Calculated properties

With r2SCAN, we obtain for NbAu<sub>4</sub>Ag(110) in P4/mmm (6.1 Å slab) a surface energy per unit area of 1.32 J m⁻².
Calculations on Li<sub>Co</sub> in B2 CoAl in Pm-3m (1/16 substitution) with LDA yield an electronic DOS in a window of about ±0.4 eV centered on the Fermi energy of 0.455 states/eV per atom.
Calculations on Ir<sub>Mn</sub> (next to 8 Mn) in Heusler-type Mn<sub>3</sub>Si (with 16.7% iridium) with PBEsol yield a mean distance between the dopant and its 8 nearest neighbours of 2.556 Å and a change in average atomic volume of 5.926 %.
With HSE06, we obtain for the (10-10) surface of Ca4RhAu3 in R-3m (4.3 Å film) (remark: doubtful: it includes the strain energy of another functional's geometry) a surface energy per unit area of 0.73 J m⁻².
With PBEsol+D3(BJ), we obtain for Ba<sub>2</sub>CdAsBi(100) in Cmc2<sub>1</sub> (4.7 Å slab) a CBM depth below vacuum of 1.56 eV.
With PBEsol, we obtain for a neutral Li vacancy in LiSr3TaO6 in R-3c (44-atom cell) a cell spin magnetic moment of 1 μB and a largest local magnetic moment (spin contribution) of 0.104 μB.
With r²SCAN+rVV10, we obtain for the (110) surface of CrRh in P4/mmm (7.4 Å film) a net magnetic moment μ of 1.75 Bohr magnetons per atom.
With r²SCAN+D3(BJ), we obtain for In<sub>4</sub>AlP<sub>4</sub>Sb(11-20) in Cm (4.2 Å slab) a calculated direct band gap of 2.137 eV.
Calculations on Rh<sub>3</sub>Al(100) in I4/mmm (3.8 Å slab) with r2SCAN yield a work function φ of 4.89 eV.
With BEEF-vdW, we obtain for Pt<sub>Zr</sub>[0] in Zr<sub>2</sub>V<sub>3</sub>Pt in P6<sub>3</sub>/mmc (36 atoms per supercell, pure elements as reference) (remark: doubtful: it includes the strain energy of another functional's geometry) a formation enthalpy of -0.08 eV.
Calculations on Hf3NbAl2 in P-3m1 with PET-MAD-S 1.6 (machine-learned potential) yield a modulus of rigidity (Hill average) of 56.90 GPa, an isotropic Young's modulus in the Voigt–Reuss–Hill (VRH) scheme of 147.3 GPa, a c<sub>11</sub> of 208.4 GPa, a c<sub>12</sub> of 94.02 GPa, a c<sub>13</sub> of 58.41 GPa and a c<sub>33</sub> of 233.6 GPa.
With PBEsol, we obtain for TiVSi<sub>4</sub> in C2/m a lowest optical-branch frequency at the BZ center (negative for an imaginary mode) of 165.6 cm-1.
With HSE06, we obtain for TiMnSe<sub>4</sub> in C2/m a net magnetic moment μ of 0.51 Bohr magnetons per atom.
With rev-vdW-DF2, we obtain for Nb<sub>2</sub>MoZn(110) in P4/mmm (9.2 Å slab) a calculated bandgap energy of 0.00 eV.
Calculations on La<sub>2</sub>Pt<sub>3</sub>Sn in P6<sub>3</sub>/mmc with r2SCAN yield a cell length a of 4.538 Å and a c of 16.36 Å.
Calculations on Co<sub>25</sub>Pb<sub>2</sub> in R-3m (distant pair) with TM (remark: doubtful) yield a cell spin magnetic moment of 41.24 μB.
With PBEsol, we obtain for Sc<sub>3</sub>FeC<sub>4</sub>(010) in Immm (6.5 Å slab) a work function φ of 3.99 eV.
With r2SCAN, we obtain for a neutral Al vacancy (8-fold site) in Ru3Ir2Cu2Al3 in P-1 (30-atom cell, from the pure elements) a formation enthalpy of 4.39 eV.
Calculations on Cd<sub>Sn</sub> (7-fold site) in Pt<sub>3</sub>Sn<sub>2</sub> in Cmcm (1/12 substitution) with r2SCAN yield an electronic DOS in a window of about ±0.4 eV centered on the Fermi energy of 0.380 states/eV per atom.
Calculations on a neutral S-on-In antisite (site 3 of 4) in In4Ga4SSe7 in Cm (48-atom cell) with r²SCAN+rVV10 yield a cell spin magnetic moment of 0.971 μB and a largest local magnetic moment (spin contribution) of 0.446 μB.
With HSE06, we obtain for Sc<sub>3</sub>BC<sub>3</sub> in P4/mmm an electronic DOS in a window of about ±0.4 eV centered on the Fermi energy of 0.164 states/eV per atom.
Calculations on a neutral Na interstitial in Na2TiF6 in P-31m (27-atom cell) with r²SCAN+D3(BJ)-ATM yield a cell spin magnetic moment of 1 μB and a largest local magnetic moment (spin contribution) of 0.268 μB.
Calculations on Ti<sub>Al</sub> in CsCl-type PdAl (1/16 substitution) with HSE06 (remark: doubtful) yield a ΔE<sub>sub</sub> of 0.94 eV.
Calculations on Hf4Fe in I4/m with r2SCAN yield a net magnetic moment μ of 0.07 Bohr magnetons per atom.